| crystal | space group | functional | remark | CBM effective mass [mₑ] |
|---|---|---|---|---|
| Cs2Ni2CoS4 | Fmmm | r2SCAN | - | 1.19 |
| Na$_5$H$_4$Cl | Immm | PBEsol | doubtful | 0.54 |
| CsK2Br3 | I4/mmm | r2SCAN | - | 0.40 |
| AgAlSiSe4 | I-4 | PBEsol | - | 0.20 |
| CdSr$_2$O$_3$ | Immm | mTASK | - | 0.42 |
| Al$_2$Si$_2$O$_7$ | C2/m | r2SCAN-L | - | 0.43 |
| TiAg$_2$Rb$_2$Se$_4$ | C222 | PBEsol | - | 0.79 |
| BiCd$_2$SbO$_6$ | R-3 | r2SCAN+D3(BJ) | - | 0.36 |
| YTl2BiS4 | P2/m | HLE16 | doubtful | 0.36 |
| Ba$_4$P$_2$FBr | P2/m | r2SCAN | doubtful | 0.48 |
| SbBiTeSe$_2$ | Cm | r2SCAN+D3(BJ) | - | 0.16 |
| Li2TiF6 | P-31m | PBEsol | doubtful | 9.06 |
| Au$_3$Cu$_3$As$_2$ | Fmmm | r2SCAN+D3(BJ) | - | 0.13 |
| Zn$_2$MgO$_3$ | P3m1 | rSCAN | - | 0.25 |
| SnSc$_2$CaO$_6$ | R3 | r2SCAN | - | 0.59 |
| ZnBeTe$_2$ | Pmc2$_1$ | LMBJ | - | 0.35 |